An atomically thin sheet of ordered Hf₀.₅Zr₀.₅S₂ was studied in revPBE, where its ionization potential equals 6.28 eV.